Computed values

At the PBEsol on HSE06 geometries level, the Zn_Ga–Cd_Ga pair in hexagonal GaN (charge -1, spin 1/2, about C1 symmetry, nucleus: Ga with 4 N at 1.92 to 1.95 Å, 3.54 Å from the atom with the most spin) shows a quadrupole coupling eQVzz/h of ⁶⁹Ga of -6.96 MHz and a net spin on the atom (in its Voronoi cell) of -0.001 electrons.
At the harmonic transition-state theory on optB88-vdW//rev-vdW-DF2 level, the dissociation of adsorbed H2O2 into adsorbed OOH and H on O-precovered Rh(111) (11.9 O atoms per nm²) (A = 1.01 nm²) (remark: the same calculation in rev-vdW-DF2 missed its lab check on clean surfaces' barriers) shows a log10 of the forward rate constant in s⁻¹ (200 °C) of 1.8, a log10 of the forward rate constant in s⁻¹ (300 °C) of 3.6, a log10 of the forward rate constant in s⁻¹ (400 °C) of 5.0 and a log10 of the reaction probability per collision from the gas (300 °C, if the layer doesn't block it) of -6.3.
According to ωB97X-D3(BJ), the reactant complex of the gas-phase insertion Al(CH3)2Cl + GeH2 → Al(GeH2Cl)(CH3)2 (singlet) has a Al-Cl distance (bond that the reaction breaks) of 2.11 Å, a Al-Cl Mayer bond order (bond that the reaction breaks) of 1.16, a Al-Ge distance (bond that the reaction forms) of 2.61 Å, a Al-Ge Mayer bond order (bond that the reaction forms) of 0.41, a Ge-Cl distance (bond that the reaction forms) of 4.00 Å and a Ge-Cl Mayer bond order (bond that the reaction forms) of 0.00.
According to r²SCAN+rVV10, the band of the antisymmetric Si-H stretch of SiH2 bonded to two O (one mode per cell) at the reacting site after the step O-SiH3* + H2O → O-SiH2(OH)* + H2 (earlier: SiH3(NiPr2) binds at O-H and loses NiPr2 as HNiPr2) on a-InGaZnO4 terminated by OH at an areal density of 6.9 nm⁻² (simulation cell of 1.2 nm²) (remark: such values missed their lab check in r2SCAN+rVV10; one small patch, and a learned potential made the glass; the product may have lower forms) has a harmonic wavenumber of 2117 cm-1, an anharmonic wavenumber (Morse estimate) of 2039 cm-1 and a harmonic wavenumber with D in place of H of 1524 cm-1.
According to RPBE + harmonic transition-state theory on rescaled r²SCAN geometries and vibrations, Cl migration by the interstitial mechanism in ZrSi2 (space group Cmcm) (at rest Cl takes a site of Si and pushes that atom out, in the fastest direction, along [100]) (remark: not checked against measurements; one saddle of the network is mostly a move of host atoms, with an assumed prefactor; most of the impurity would be trapped at vacancies, so a measured diffusivity would be lower; reaching this path from the most stable site may cost more) has a log10 of the diffusivity in m²/s (100 °C) of -21.9, a log10 of the diffusivity in m²/s (400 °C) of -15.3, a log10 of the diffusivity in m²/s (800 °C) of -12.2, an activation energy of diffusion (Arrhenius slope at 400 °C) of 1.10 eV and a log10 of the diffusion prefactor D0 in m²/s (400 °C) of -7.0.
At the HISS level, the Ta_Hf–Ba_Hf pair in m-HfO2 (net magnetization 0 μB (q = +1), 1 μB (q = 0)) (remark: one charge is never the lowest (negative U)) shows a mass-weighted displacement ΔQ between the charge states (+1/0) of 4.52 amu^½ Å and a largest displacement of an atom between the charge states (+1/0) of 0.43 Å.
According to HSE06, the Mg_Zn–Ag_Zn pair in B4 OZn (charge +1, spin 1, about C1 symmetry, nucleus: O with 1 Mg at 1.93 Å, 2 Zn at 1.98 to 2.00 Å and 1 Ag at 2.09 Å, 2.09 Å from the atom with the most spin) (remark: the sign means little, as η is near 1) has a quadrupole coupling eQVzz/h of ¹⁷O of 3.11 MHz and a field-gradient asymmetry η of 0.97.
According to r²SCAN+rVV10//rev-vdW-DF2, the reaction SiCl4* → SiCl3* + Cl* on Si-terminated Mo3Si(110) precovered with 11.8 N per nm² (1.35 nm² cell) (remark: not checked against measurements; the surface itself rearranges; the layer rearranges into a lower form than its reference; the layer rearranges into a higher form than its reference, and a lower one may exist; the layer has a lower arrangement that the search missed; may include a further rebuilding of the surface) has a reaction energy (each species adsorbed separately) of -1.98 eV.
According to HISS, Si on C's site near the interface of nitrided SiO2 on the polar faces of 4H-SiC (5.8 Å into the 4H-SiC from interface 2, the C face, (000-1), of 4H-SiC against nitrided SiO2, at a site bonded to 4 Si) (remark: one site in one model; the same calculation in HSE06 missed its lab check) has a transition level above valence band of 4H-SiC (+1/0) of 0.46 eV.
At the PBE0-D3(BJ) on r²SCAN+rVV10 geometries level, one H2 molecule in amorphous GeSe2 (at one cell's lowest site, centred 3.45 Å from the nearest atom of the undisturbed glass, closest contact H to Se 3.25 Å) (remark: not checked against measurements; a learned potential made the glass) shows a solution energy (from the free gas, negative if bound) of -0.16 eV.
According to r²SCAN+rVV10//rev-vdW-DF2, the reaction Al(CH3)2(Cp)* → Al(CH3)(Cp)* + CH3* on Al-terminated D023-ZrAl3(110) (remark: this method puts whole depositions too far uphill) has a reaction energy (each species adsorbed separately) of 0.04 eV.
According to r²SCAN + harmonic transition-state theory, migration of the He interstitial in Si3Ti5 (space group #193) (direction of minimum diffusivity, lying in the (001) plane) (remark: not checked against measurements) has a log10 of the diffusivity in m²/s (100 °C) of -38.6, a log10 of the diffusivity in m²/s (400 °C) of -23.7, a log10 of the diffusivity in m²/s (800 °C) of -16.8, an activation energy of diffusion (Arrhenius slope at 400 °C) of 2.47 eV and a log10 of the diffusion prefactor D0 in m²/s (400 °C) of -5.2.